r2SCAN+rVV10 run on rubidium cerium erbium selenide Rb2CeErSe4 [P2/m] finished: electron effective mass m_e* at 7° from a = 1.3 m_0, b-axis electron effective mass = 1.4 m_0, electron effective mass m_e* at 7° from the (001) normal = 1.5 m_0
DFT-r2SCAN run on La3YSc4O12 [Pm] finished: effective mass m_n* for electrons 16° away from [101] = 1.2 m_0, b-axis electron effective mass = 1.3 m_0, effective mass m_n* for electrons 18° away from [10−1] = 4.2 m_0
r2SCAN+rVV10 run on sodium manganese zirconium selenide Na2MnZr2Se6 [C2/m] finished: b-axis electron effective mass = 0.53 m_0, electron eff. mass (17° off the (100) normal) = 0.87 m_0, electron m* at 17° relative to the c axis = 2.2 m_0
r2SCAN+rVV10 run on ReRb2Br4F2 [C2/m] finished: b-axis electron effective mass = 9.2 m_0, electron m* at 3° relative to the c axis = 12 m_0
DFT-r2SCAN run on Ca2K2Ge2O7 [P-31m] finished: effective mass of electrons in the (001) plane = 0.45 m_0, electron effective mass along c = 0.48 m_0
r2SCAN+U run on 4H-BaMnO3 [P63/mmc] finished: effective mass of electrons in the (001) plane = 3.4 m_0, electron effective mass along c = 1.3 m_0
DFT-r2SCAN run on CuSbOS [Pbcm] finished: electron mass parallel to the a-axis = 0.54 m_0, electron effective mass along c = 0.62 m_0, b-axis electron effective mass = 0.89 m_0
r2SCAN+rVV10 run on Cs4PdAs2S8 [P-1] finished: effective mass m_n* for electrons 2° away from [10−1] = 1.7 m_0, effective mass m_n* for electrons 18° away from [101] = 27 m_0
r2SCAN+rVV10 run on Sn2O(C4O4)·H2O [C2/m] finished: electron effective mass m_e* at 4° from the (001) normal = 3.2 m_0, b-axis electron effective mass = 3.3 m_0, electron effective mass m_e* at 4° from a = 6.9 m_0
DFT-r2SCAN run on Tl2SrPu3O12 [C2/m] finished: b-axis electron effective mass = 3.7 m_0, electron effective mass m_e* at 8° from a = 33 m_0
r2SCAN+rVV10 run on sodium silver gallium chloride NaAgGaCl5 [C2/c] finished: b-axis electron effective mass = 0.45 m_0, electron eff. mass (6° off the (100) normal) = 0.51 m_0, electron m* at 6° relative to the c axis = 0.55 m_0
DFT-r2SCAN run on YBO2Se [Cmc2_1] finished: electron mass parallel to the a-axis = 0.90 m_0, electron effective mass along c = 1.5 m_0, b-axis electron effective mass = 1.6 m_0
r2SCAN+U+rVV10 run on tin vanadium chloride SnVCl6 [P-31c] finished: effective mass of electrons in the (001) plane = 1.2 m_0, electron effective mass along c = 0.84 m_0
r2SCAN+rVV10 run on DL-alanine (C3H7NO2) finished: b-axis electron effective mass = 4.0 m_0, electron effective mass along c = 5.4 m_0, electron mass parallel to the a-axis = 46 m_0
r2SCAN+U run on VEuSrO2Br2 [I4mm] finished: effective mass of electrons in the (001) plane = 2.0 m_0, electron effective mass along c = 0.40 m_0
r2SCAN+U run on lanthanum nickel iridium oxide LaNiIrO6 [P312] finished: effective mass of electrons in the (001) plane = 2.7 m_0, electron effective mass along c = 1.7 m_0